First-principles data

compound  symmetry  theory  result
K2NiVS4  Fddd  r²SCAN+rVV10  calculated band gap 0.38 eV
Pt7 Sb1  Fm-3m, #225  r2SCAN meta-GGA  interband ε2 (3 eV) 16; interband ε2 (5 eV) 7.6